Computed values

We ran HSE on a substitutional K impurity at the Ga site in wurtzite GaN (charge 0, spin 1, about Cs symmetry, nucleus: Ga with 4 N at 1.92 to 1.94 Å, 1.94 Å from the atom with the most spin, mean of 2 alike) and found that its ⁶⁹Ga nuclear quadrupole coupling eQV_zz/h is 16.0 MHz, its ηQ is 0.75, its integrated spin magnetization in the atom's Voronoi volume is -0.007 electrons, its Ns↑ − Ns↓ in the atom's PAW sphere is -0.005 electrons, its PAW-sphere p spin population of the atom is -0.013 electrons and its d contribution to the site's PAW-sphere spin magnetisation is 0.007 electrons.